## monoclinic Y<sub>8</sub>IrPd<sub>2</sub> (space group No. 12)
r2SCAN meta-GGA results
volume: 26.2 Å³/atom

## LaYRh4Si4 (space group P4/mmm)
r2SCAN meta-GGA results
volume: 16.9 Å³/atom

## monoclinic CsTaI<sub>6</sub> (space group No. 15)
r²SCAN+rVV10 results
elastic tensor component C<sub>44</sub>: 7.3 GPa
elastic tensor component C<sub>55</sub>: 7.2 GPa
elastic tensor component C<sub>66</sub>: 8.1 GPa
elastic tensor component C<sub>15</sub>: -0.8 GPa
elastic tensor component C<sub>25</sub>: -0.1 GPa
elastic tensor component C<sub>35</sub>: 1.1 GPa

## Mg3RhAu (space group Cmcm)
r2SCAN meta-GGA results
R(450 nm): 55 %
R(550 nm): 52 %
R(633 nm): 57 %
R(650 nm): 59 %